Simulation summary

Calculations on the gallium aluminum selenide GaAlSe$_3$ (Cc) with HSE yield a calculated minimum vertical gap between the valence and conduction bands of 2.43 eV.
Calculations on Ge$_3$As$_2$Te$_3$ (R3m) with r²SCAN yield a volume of 26.8 Å³ per atom.
Calculations on Na$_2$Sr$_2$Ti$_4$VSi$_2$O$_{16}$(PO$_4$) (C2) with r²SCAN yield a magnetization M of 0.00 μB per atom.
With GGA-PBEsol, we obtain for LiCu2P2 (I4/mmm) an e-ph-limited resistivity at 300 K, minimised over current direction of 8.35 micro-ohm cm, a ρ$_{max}$/ρ$_{min}$ over crystal directions of 1.30 and a ρ(300 K) for 8 nm × 8 nm wire of 26.7 micro-ohm cm.
With r2SCAN, from the Fermi surface, we obtain for intermetallic FeIr (Pm$\bar{3}$m) a mean intraband plasma frequency of 2.11 eV.
Calculations on CdAsP (I2$_1$2$_1$2$_1$) with r²SCAN yield an electron effective mass of 0.27 m0.
With HSE, we obtain for 1T-HfS$_2$ a calculated energy gap of 1.85 eV. As measured, it has a band gap of 2.0 eV (indirect).
With r2SCAN+rVV10, we obtain for PbGe$_2$Br$_3$Cl$_3$ (P3) (remark: without LO-TO splitting) a top zone-centre optical mode of 286 cm^-1.